DFT results

* amorphous HfO2 on amorphous SiO2, O atom (bonded to 2 Si at 1.57 Å with an angle of 174°; 6.0 Å into the amorphous SiO2 from the interface) in a stack: HSE06 ΔSCF (remark: atoms' shifts narrowly missed their lab check; one small model of the interface; includes this model's interface dipole) core-level O 1s binding-energy shift (relative to the mean line inside the amorphous HfO2) 1.60 eV
* CH₂OH* dissociation to CHOH* + H* at the (110) surface of molybdenum: harmonic transition-state theory on rev-vdW-DF2 (remark: this method missed its lab check on barriers) log10 of the forward rate constant in s⁻¹ (200 °C) 7.4, log10 of the forward rate constant in s⁻¹ (300 °C) 8.4, log10 of the forward rate constant in s⁻¹ (400 °C) 9.1, log10 of the backward rate constant in s⁻¹ (300 °C, per site at unit coverages) 5.6
* c-CH₂CH₂CH₂CH₂CH/Ir(111): rev-vdW-DF2 shortest bond from adsorbate C to surface Ir 2.16 Å, longest C-C bond length within the adsorbate 1.54 Å
* gaseous TiCp2Me, name: bis(cyclopentadienyl)(methyl)titanium: ωB97X-D3(BJ) zero-point energy 5.608 eV
* antipolar orthorhombic (Pbca) HfO2 with Y on 12.5% of the cation sites and Nb on 12.5% of the cation sites, stress-free, one quasi-random Hf24Y4Nb4O64 cell: DFT (LDA) (remark: not checked against measurements) energy relative to the polar Pca21 phase -14.5 meV per formula unit
* amorphous InGaZnO4, In atom (neighbours O at 2.08, 2.09, 2.17, 2.22, 2.25 and 2.29 Å; nearest metal Zn at 3.13 Å; 5.13 Å from the defect) at interstitial H (charge 0; as H on metal; nearest metals Zn at 1.7 Å, Zn at 1.7 Å, Ga at 3.1 Å, Ga at 3.2 Å and Zn at 3.4 Å): DFT-r2SCAN (remark: a learned potential made the glass; the structure isn't a minimum in HSE06; this form is never the stable one in HSE06) net s spin on the atom (in its PAW sphere) -0.001 electrons, net p spin on the atom (in its PAW sphere) -0.001 electrons, net d spin on the atom (in its PAW sphere) 0.001 electrons
* beta-Ga₂O₃, F at the O position adjacent to N at the O position, charge +1, spin 1/2, on the O site with 3 Ga at a mean 1.91 Å and the O site with 3 Ga at a mean 1.87 Å, about C1 symmetry, nucleus: Ga with 3 O at 1.83 to 1.86 Å and 1 N at 1.89 Å, 1.89 Å from the atom with the most spin: DFT-HSE06 quadrupole coupling eQVzz/h of ⁶⁹Ga 14.6 MHz, field-gradient asymmetry η 0.28, net spin on the atom (in its Voronoi cell) -0.001 electrons, net s spin on the atom (in its PAW sphere) -0.007 electrons, net p spin on the atom (in its PAW sphere) -0.010 electrons, net d spin on the atom (in its PAW sphere) 0.009 electrons
* (101̄4)-oriented MgCl₂ surface, top Mg atom (originally bonded to 5 Cl) carrying 1 CH3 (the surface has 1 Cl fewer), 1.56 nm² cell: r2SCAN+rVV10 Bader charge of the Mg atom 1.73 e, total Bader charge of the ligands -0.81 e, outward displacement of the Mg atom -0.01 Å, length of the Mg atom's shortest bond to the surface 2.42 Å, number of the Mg atom's remaining bonds to the surface 4
* the reaction CHNH2* → CHNH* + H* on Si-terminated CoSi2(111): optB88-vdW//rev-vdW-DF2 (remark: the same calculation in rev-vdW-DF2 missed its lab check) activation barrier from the adsorbed reactant 0.95 eV
* side-chain bond scission in cyclo[C(C(C)(CH₃))CCHC(CH₃)(O)CHCH]* to form cyclo[C(C(C)(CH₂))CCHC(CH₃)(O)CHCH]* and H* on Ru(101̄1): harmonic transition-state theory on RPBE//rev-vdW-DF2 log10 of the forward rate constant in s⁻¹ (200 °C) 5.6, log10 of the forward rate constant in s⁻¹ (300 °C) 6.8, log10 of the forward rate constant in s⁻¹ (400 °C) 7.7, log10 of the backward rate constant in s⁻¹ (300 °C, per site at unit coverages) 6.2
* a 4-atom Sb cluster on bare α-Al2O3(0001), unreacted with the surface: HSE06+D3(BJ)//r2SCAN+rVV10 (remark: the same calculation in r2SCAN+rVV10 missed its lab check; the flat form isn't level) energy of the heaped or upright form less the flat-lying form -0.19 eV
* silicon dangling bond back-bonded to one oxygen and two germanium atoms near the interface of HfO₂/SiO₂ on Si₀.₇₅Ge₀.₂₅(001) biaxially strained to match silicon, 0.4 Å into the Si0.75Ge0.25 from interface 4, the lower (001) face of Si0.75Ge0.25 against SiO2: DFT-HSE06 (remark: one site in one model; this method failed its lab check on Si and SiC) transition level above valence band of Si0.75Ge0.25 (0/-1) 0.70 eV, transition level below conduction band of Si0.75Ge0.25 (0/-1) 0.22 eV, transition level above valence band of amorphous HfO2 (0/-1) 4.20 eV, transition level below conduction band of amorphous HfO2 (0/-1) 1.35 eV, transition level above valence band of amorphous SiO2 (0/-1) 4.77 eV, transition level below conduction band of amorphous SiO2 (0/-1) 2.70 eV
* gaseous CrOCl⁺, triplet, cation of: chlorooxochromium: ωB97X-D3(BJ) (remark: a ground state's spin is unsure) Hirshfeld charge on the Cr atom 1.12 e, Hirshfeld charge on the O atom -0.11 e, Hirshfeld charge on the Cl atom -0.02 e, Hirshfeld spin population on the Cr atom 2.26, Hirshfeld spin population on the O atom -0.32, Hirshfeld spin population on the Cl atom 0.06
* AlCl₃(ads) on clean Re(0001), coverage 0.95 per nm², intact: r2SCAN+rVV10 net Bader charge on the adsorbate -0.02 e, work function change on adsorption -0.11 eV
* diamond cubic Si [Fd-3m], N on Si's site next to S on Si's site, charge 0, C3v symmetry, atom: the defect's N, with 3 Si as neighbours: DFT-r2SCAN on-site force constant (stiffest axis, with all other atoms held) 19.1 eV/Å², on-site force constant (middle axis, with all other atoms held) 19.1 eV/Å², on-site force constant (softest axis, with all other atoms held) 6.16 eV/Å²
* a-In-Ga-O (cation ratio In:Ga = 1:1), Ga atom (neighbours O at 1.87, 1.87 and 1.89 Å; H at 1.56 Å; nearest metal Ga at 3.18 Å; 1.56 Å from the defect) at interstitial H (charge -1; as H on metal; nearest metals Ga at 1.6 Å, Ga at 2.5 Å, Ga at 2.5 Å, In at 2.9 Å and Ga at 3.2 Å): r2SCAN ΔSCF (remark: not checked against measurements; a learned potential made the glass; usually not the lowest form at this charge; without the cell's charged background, about 0.2 eV higher per unit of positive charge) core-level Ga 2p binding-energy shift (relative to its element's mean in the defect-free film) -0.23 eV
* Ge(110), with one H on each top Ge atom, etch step (*Ge)(*GeH)2GeH + HF(g) + HF(g) → (*Ge)(*GeH)2GeF + HF(g) + H2(g) (HF replacing H, with a second HF as the proton's relay), 1.36 nm² cell: HSE06-D3(BJ)//r2SCAN+rVV10 (remark: its k-points omit Γ, so the gap may be too wide) calculated gap of the thin slab with its surface states (before the step) 2.47 eV, highest occupied level of the slab (before the step, relative to vacuum) -5.15 eV, lowest unoccupied level of the slab (before the step, relative to vacuum) -2.68 eV, calculated gap of the thin slab with its surface states (at the transition state) 2.12 eV, calculated gap of the thin slab with its surface states (after the step, with any gaseous product gone) 2.48 eV, highest occupied level of the slab (after the step, with any gaseous product gone, relative to vacuum) -5.36 eV
* surface reaction SiClI₃* → SiI₃* + Cl* on the Si-terminated PtSi(011) surface (axes b < a < c): r2SCAN+rVV10//rev-vdW-DF2 (remark: not checked against measurements; a pose with a barely broken bond is lower) reaction energy (each species adsorbed separately) -1.84 eV
* amorphous WO₃ surface bearing 4.1 OH groups per square nanometer, a model of the native oxide on W metal, butylphosphonic acid adsorbed, 1.46 nm² cell: transition-state theory on optB88-vdW//r2SCAN+rVV10 (remark: not checked against measurements; one patch of a glass that a learned potential made) Arrhenius activation energy of molecular desorption (250 °C) 1.74 eV, log10 of the rate constant of molecular desorption in s⁻¹ (150 °C) -0.9, log10 of the rate constant of molecular desorption in s⁻¹ (250 °C) 3.1, log10 of the rate constant of molecular desorption in s⁻¹ (350 °C) 5.8, log10 of the rate constant of molecular desorption in s⁻¹ (450 °C) 7.7
* substrate-free Hf₀.₅Zr₀.₅O₂ film with a thickness of 8 cation layers, cut parallel to the (100) plane of the polar Pca21 crystal, polar axis c, Hf and Zr in alternate planes, with 2 × (O replaced by 2 F) on each face per 26 Å² cell: r2SCAN+rVV10 (remark: not checked against measurements) mean bond length of F bound to 1 cation (at the polarization's negative face) 1.89 Å, mean Bader charge of F bound to 1 cation (at the polarization's negative face) -0.65 e, mean bond length of F bound to 2 cations (at the polarization's negative face) 2.10 Å, mean Bader charge of F bound to 2 cations (at the polarization's negative face) -0.74 e, mean bond length of O bound to 3 cations (at the polarization's negative face) 2.12 Å, mean Bader charge of O bound to 3 cations (at the polarization's negative face) -1.33 e
* the aqueous cleavage of the Si-Si bond of Si(SiH3)2(OH)-SiH3 (a cluster model of silicon) by F⁻, 6 further explicit waters, etchant at 1 mol/L, associative path: ωB97M-V/C-PCM//B3LYP-D4 (remark: this method missed its lab check; no saddle was found, so a constrained structure stands in for it) Gibbs energy of the second transition state relative to the separated reactants (Si-Si breaks, 25 °C) 57.9 kJ/mol
* reaction SnH₂Cl(g) + e⁻ → SnH₂⁺(g, loosely bound complex) + Cl(g) + 2e⁻: B2GP-PLYP-D3(BJ)//ωB97X-D3(BJ) (remark: not checked against measurements) thermochemical threshold energy at 0 K 10.42 eV
* hexagonal MoP [P6̄m2], unsupported (0001) film with a thickness of 1.11 nm, made, 7 atomic layers, both faces Mo-terminated, with 5.5 O atoms/nm² adsorbed in an ordered layer on the top face, 300 K, current along [1-100]: RPBE on rescaled r2SCAN geometries (remark: not checked against measurements) ballistic conductance per width (Fermi level shifted by -0.2 eV) 9.98 G₀/nm, ballistic conductance per width (Fermi level shifted by -0.1 eV) 9.44 G₀/nm, ballistic conductance per width (Fermi level shifted by +0.1 eV) 6.74 G₀/nm, ballistic conductance per width (Fermi level shifted by +0.2 eV) 6.74 G₀/nm
* gas-phase dissociative ionization e⁻ + InMe2(OMe) → InMe2⁺ + OCH3 + 2 e⁻: ωB97M-V//ωB97X-D3(BJ) (remark: not checked against measurements) thermochemical threshold energy at 0 K 9.17 eV
* hexagonal La₂O₃, Y at the La position, net spin 0 μB at charge 0 and 1 μB at charge -1: DFT-r2SCAN (remark: one charge would lose its carrier to a band; from an extrapolated curve; such barriers missed their lab check, and real ones can be far lower) classical capture barrier from the configuration-coordinate curves (electron capture at charge 0) 0.24 eV, Marcus capture barrier (electron capture at charge 0) 0.25 eV
* gas-phase ion-pair formation e⁻ + CuCp(NCMe) → CuCp⁻ + MeCN⁺ + e⁻, NCMe: acetonitrile: PBE0-D3(BJ)//ωB97X-D3(BJ) (remark: not checked against measurements; a structure keeps a stray imaginary mode) thermochemical threshold energy at 0 K 12.48 eV
* AlMe2Cl adsorbed on bare IrO2(110), coverage 0.83 per nm², intact: r2SCAN+rVV10 (remark: this method missed its lab check; the thin slab distorts; counts from the monomer, though the vapour can be largely dimers; at best metastable, as a reacted form is lower in r2SCAN+rVV10) adsorption energy (negative if bound) -3.47 eV
* quartz (SiO₂) [P3₂21], F at the O position adjacent to a vacant Si site, charge 0, C1 symmetry, local vibrational mode: the highest of 2, mainly a stretch of O-O, in a phonon gap: DFT-r2SCAN (remark: its lab check passed, but had no case like this) harmonic wavenumber 987 cm-1, harmonic wavenumber (¹⁸O in place of ¹⁶O at the defect's O) 971 cm-1, harmonic wavenumber (¹⁸O in place of ¹⁶O at an O 1.48 Å from the defect's O) 964 cm-1
* amorphous In-Ga-Zn-O (In:Ga:Zn = 1:4:1), Ga atom (neighbours O at 1.82, 1.86, 1.86 and 1.92 Å; nearest metal Ga at 3.06 Å; 2.2 Å from the defect) at an O vacancy (charge +2; the missing O was bonded to 3 Ga; nearest metals Ga at 2.0 Å, Ga at 2.1 Å, Ga at 2.2 Å, Ga at 2.9 Å and Ga at 3.5 Å): LAK ΔSCF on r2SCAN geometries (remark: not checked against measurements; a learned potential made the glass; includes a lasting rearrangement of the glass; without the cell's charged background, about 0.2 eV higher per unit of positive charge) core-level Ga 2p binding-energy shift (relative to its element's mean in the defect-free film) 0.52 eV
* electron-impact cracking of RuF₂(CO) gas to RuF₂⁺ + CO + 2e⁻: ωB97M-V//ωB97X-D3(BJ) (remark: not checked against measurements) thermochemical threshold energy at 0 K 11.21 eV
* Y-doped rutile TiO₂ with 2 Y replacing Ti and 1 O vacancy per 8 formula units, lowest arrangement found, (110) film clamped to the lattice of RuO2, space group Cm, the ideal rutile cell's axes a ≤ b: r2SCAN+rVV10 (remark: not checked against measurements; the rutile cell is partly reconstructed; for one orientation of the dopants; undoped rutile TiO2 comes out much too soft; includes local shifts around the defects) mean polar displacement of Ti along a 0.098 Å, mean polar displacement of Ti along b 0.036 Å, mean polar displacement of Ti along c 0.000 Å
* C₂H₄ on the Al/Ni-terminated (110) surface of NiAl: r2SCAN+rVV10//rev-vdW-DF2 (remark: the same calculation in rev-vdW-DF2 missed its lab check on binding energies) harmonic free energy of adsorption at 10 Pa (200 °C) 0.52 eV, harmonic free energy of adsorption at 10 Pa (300 °C) 0.75 eV, harmonic free energy of adsorption at 10 Pa (400 °C) 0.98 eV